First-principles data

The (110) surface of Cs2Pt3Te4 [Fmmm] (9.0 Å film) was studied in PET-OMAD-S+D3(BJ) (machine-learned potential), where its specific surface energy equals 0.95 J/m^2.
Within PET-MAD-S 1.6 (machine-learned potential), the (1 1 0) surface plane of tetragonal MoP [I41md, no. 109] (film 7.9 angstroms in thickness) is found to have a specific surface energy of 1.96 J/m^2.
The (10-10) surface plane of hexagonal InPd2Ce [P63/mmc, no. 194] (film 11.9 angstroms in thickness) was studied in DFT-PBEsol, where its specific surface energy equals 1.52 J/m^2.
Within MACE-MPA-0 (machine-learned potential), the (001) surface of Sc2Ti2Sn2N [I4/mmm] (14.7 Å film) is found to have a specific surface energy of 0.62 J/m^2.
Within DFT (r2SCAN), the (11-20) surface plane of rhombohedral Pt3Co [R-3m, no. 166] (film 6.8 angstroms in thickness) is found to have a specific surface energy of 2.12 J/m^2.
The (1 0 0) surface plane of tetragonal Sn2Co [I4/mcm, no. 140] (film 9.4 angstroms in thickness) was studied in GAM (remark: doubtful: it includes the strain energy of another functional's geometry), where its specific surface energy equals 1.24 J/m^2.
The (10-10) surface plane of hexagonal Ni2BaGe [P63/mmc, no. 194] (film 10.7 angstroms in thickness) was studied in DFT-PBEsol, where its specific surface energy equals 1.34 J/m^2.
Within PET-MAD-S 1.6 (machine-learned potential), the (0 1 0) surface plane of orthorhombic PdIrSi2 [Pmc21, no. 26] (film 6.1 angstroms in thickness) is found to have a specific surface energy of 2.11 J/m^2.